DFT results

We ran r2SCAN+rVV10 on Co3In2O8 (C2/m) and found that its D(E) averaged from about 0.4 eV below to about 0.4 eV above E_F is 0.440 states/eV per atom, its spin polarization around the Fermi energy is -51.18 % and its largest atomic spin magnetic moment is 0.326 Bohr magnetons.
When Ca_In in rock salt indium(II) selenide (Fm-3m) (1-in-16 replacement) is calculated with DFT (LDA), the D(E) averaged from about 0.4 eV below to about 0.4 eV above E_F is 0.426 states/eV per atom.
We ran DFT-HSE06 on W substituting for Ti in Zr2TiC3 (I4/mmm) (1 in 5) and found that its D(E) averaged from about 0.4 eV below to about 0.4 eV above E_F is 0.149 states/eV per atom.
When Ta2Nb2SeS11 (Pm) is calculated with DFT (LDA), the D(E) averaged from about 0.4 eV below to about 0.4 eV above E_F is 0.199 states/eV per atom.
We ran SCAN+rVV10 on La3ZnIn2 (P-3m1) and found that its D(E) averaged from about 0.4 eV below to about 0.4 eV above E_F is 0.811 states/eV per atom.
We ran vdW-DF3-opt2 on Ca2Ir2RuAu (C2/m) and found that its D(E) averaged from about 0.4 eV below to about 0.4 eV above E_F is 0.861 states/eV per atom.
We ran DFT-r2SCAN on Pd_Ir in Y3Ir2RhZn3 (P-62m) (8.33% Pd substitution) and found that its D(E) averaged from about 0.4 eV below to about 0.4 eV above E_F is 0.472 states/eV per atom.
We ran SCAN+rVV10 on LaPdHg (P31m) and found that its D(E) averaged from about 0.4 eV below to about 0.4 eV above E_F is 0.658 states/eV per atom.
When Hf_Ti in TiTa4 (R-3m) (1-in-7 replacement) is calculated with DFT-HSE06, the D(E) averaged from about 0.4 eV below to about 0.4 eV above E_F is 1.155 states/eV per atom.
When Ru_W (q = 0) in Ta2WRu (Fm-3m) (cell size N_atoms = 32) is calculated with rSCAN, the D(E) averaged from about 0.4 eV below to about 0.4 eV above E_F is 0.457 states/eV per atom.
When a neutral Ti-on-Co antisite (site 2 of 3) in Ti2WCo9 (R3m) (36-atom cell) is calculated with MS-PBEl, the D(E) averaged from about 0.4 eV below to about 0.4 eV above E_F is 0.783 states/eV per atom.
We ran DFT-HSE06 on PbSn2ZnSe4 (P2/m) and found that its D(E) averaged from about 0.4 eV below to about 0.4 eV above E_F is 0.072 states/eV per atom.
When YPd3Al2 (P63/mmc) is calculated with DFT-r2SCAN, the D(E) averaged from about 0.4 eV below to about 0.4 eV above E_F is 0.417 states/eV per atom.
When Fe_Cu in NiAs-type SnCu (P63/mmc) (1-in-16 replacement) is calculated with DFT-r2SCAN, the D(E) averaged from about 0.4 eV below to about 0.4 eV above E_F is 0.329 states/eV per atom, the spin polarization around the Fermi energy is -9.54 %, the net spin magnetic moment per cell is 2.387 Bohr magnetons and the largest atomic spin magnetic moment is 2.549 Bohr magnetons.
When V_S (q = 0) (next to 3 Al and 1 Zn) in ZnAl5S8 (I-4m2) (cell size N_atoms = 28) is calculated with DFT-HSE06, the D(E) averaged from about 0.4 eV below to about 0.4 eV above E_F is 0.136 states/eV per atom.
We ran r2SCAN+rVV10 on dihafnium sulfide (P63/mmc) and found that its D(E) averaged from about 0.4 eV below to about 0.4 eV above E_F is 0.431 states/eV per atom.